First-principles data

Compound & Symmetry & Method & Remark & Result \\
\hline
CoCu2In & P4/mmm & GGA-PBEsol & - & ab-plane ρ × λ 13.09 10⁻¹⁶ Ω m²; ρλ product along [001] 26.18 10⁻¹⁶ Ω m²; ν (Hill average) 0.312; isotropic aggregate V_P 5.081 km s⁻¹; transverse sound velocity v_t of the polycrystalline aggregate 2.656 km s⁻¹; Debye temperature Θ_D from the average sound velocity 376.1 K \\
MgHfAu2 & Fm-3m & LDA & - & DOS near E_F (about ±0.2 eV) 0.478 states/eV per atom; Fermi-surface average of v_F 6.697 10⁵ m/s \\
ZrNbAlC & P-6m2 & r2SCAN+SOC & - & volume 15.8 Å3/atom \\
RbK2ScBr6 & R3 & GGA-PBEsol & without LO-TO splitting & top zone-centre optical mode 232 cm^-1 \\